First-principles data

Ta17Se3S4 in C2/m; r2SCAN+rVV10; magnetic moment: 0.0 Bohr magnetons per atom